Computed values

At the r²SCAN level, Ca₂SnO₄ (Pbam, #55) (remark: without LO-TO splitting) shows a highest phonon wavenumber at q = 0 (without LO–TO splitting) of 623 cm-1.
At the r²SCAN level, SrGa₂S₄ (Cccm, #66) (remark: without LO-TO splitting) shows a highest phonon wavenumber at q = 0 (without LO–TO splitting) of 406 cm-1.
According to HSE, Mg₄Mo₂O₉ (C2/c, #15) (remark: without LO-TO splitting) has a highest phonon wavenumber at q = 0 (without LO–TO splitting) of 834 cm-1.
According to r2SCANh, Ba₃Ti₂O₇ (I4/mmm, #139) (remark: without LO-TO splitting) has a highest phonon wavenumber at q = 0 (without LO–TO splitting) of 620 cm-1.
At the r2SCANh level, langasite-type Ba₃Ga₃NbSi₂O₁₄ (remark: without LO-TO splitting) shows a highest phonon wavenumber at q = 0 (without LO–TO splitting) of 1009 cm-1.
According to HSE, Li2SiO3 (Cmc21) (remark: without LO-TO splitting) has a highest phonon wavenumber at q = 0 (without LO–TO splitting) of 1039 cm-1.
At the r2SCAN+U level, NiGe(BO3)2 (R-3) (remark: without LO-TO splitting) shows a highest phonon wavenumber at q = 0 (without LO–TO splitting) of 1253 cm-1.
At the HSE level, NdCu₃S₃ (P3̄1m, #162) (remark: without LO-TO splitting) shows a highest phonon wavenumber at q = 0 (without LO–TO splitting) of 328 cm-1.